First-principles data

With DFT-PBEsol, we obtain for vacancy-ordered double perovskite Cs₂GeCl₆ a K0 of 12 GPa.
Calculations on tetragonal SrAgPtSi₂ (I4̄m2) with DFT-PBEsol yield a K0 of 105 GPa.
With DFT-HSE06, we obtain for ZrHfZn (I4mm) a K0 of 108 GPa.
With vdW-DF3-opt1, we obtain for trigonal SrMgO₂ (P3₁21) a K0 of 94 GPa.
Calculations on orthorhombic Ca₂AgPtIn₄ (Amm2) with PET-OMat-S (machine-learned potential) yield a K0 of 55 GPa.
With PET-OMat-S (machine-learned potential), we obtain for orthorhombic Ti₂P₂TeSe (Imm2) a K0 of 93 GPa.
Calculations on hexagonal Sc₃Ru₂In₃ (P6̄2m) with PET-MAD-S 1.6 (machine-learned potential) yield a K0 of 91 GPa.
With DFT-PBEsol, we obtain for Ba6Se3Te2S (C2/m) a K0 of 38 GPa.
Calculations on tetragonal Ag₂GaBSe₄ (I4̄) with PET-OMAD-S (machine-learned potential) yield a K0 of 67 GPa.
Calculations on tetragonal CuSbAs₂ (I4̄2d) with MACE-MPA-0 (machine-learned potential) yield a K0 of 62 GPa.
With DFT-r2SCAN, we obtain for hexagonal ScNb₂B₆ (P6/mmm) a K0 of 265 GPa.
With PET-OMat-S (machine-learned potential), we obtain for ZnCuSb2 (Amm2) a K0 of 47 GPa.
With DFT-HSE06, we obtain for tetragonal MgHgTe₂ (I4̄2d) a K0 of 39 GPa.
With PET-OMat-S (machine-learned potential), we obtain for tetragonal Mg₄AuIn (I422) a K0 of 50 GPa.
With PET-OMat-S+D3(BJ) (machine-learned potential), we obtain for rhombohedral Ga₂Al₂BAs₅ (R3m) a K0 of 78 GPa.
Calculations on tetragonal InNiSn (P4/nmm) with DFT-PBEsol yield a K0 of 88 GPa.
Calculations on TaNb (Fd-3m) with rev-vdW-DF2 yield a K0 of 192 GPa.
Calculations on orthorhombic Ta₃W₂Nb (Cmm2) with DFT-PBEsol yield a K0 of 233 GPa.
With DFT-r2SCAN, we obtain for Rh2InSn3 (Fmm2) a K0 of 121 GPa.
With DFT-HSE06, we obtain for Hf2RuAl3 (R-3m) a K0 of 155 GPa.
Calculations on triclinic ZnScGaSeS₂Te (P1) with DFT-PBEsol yield a K0 of 29 GPa.
With PET-OMat-S (machine-learned potential), we obtain for triclinic CdAl₂SeTe₃ (P1) a K0 of 27 GPa.
With DFT-PBEsol, we obtain for CdAlPSe (R3m) a K0 of 68 GPa.
With DFT-PBEsol, we obtain for trigonal RbCu₃Se₂ (P3̄m1) a K0 of 19 GPa.